DFT results

1. amorphous InGaZnO4, O atom (bonded to 1 In and 3 Zn; 3.14 Å from the defect) at interstitial H (charge -1; as H on metal; nearest metals Zn at 1.6 Å, Zn at 1.8 Å, In at 2.7 Å, In at 2.7 Å and Zn at 3.2 Å): r2SCAN (remark: not checked against measurements; a learned potential made the glass; usually not the lowest form at this charge; includes a lasting rearrangement of the glass; without the cell's charged background, about 0.2 eV higher per unit of positive charge; with the core hole its sign may differ) initial-state O 1s core-level binding energy shift relative to the O average in the defect-free film -0.03 eV, initial-state O 1s core-level shift (CLS) from the same atom's binding energy in the pristine structure 0.21 eV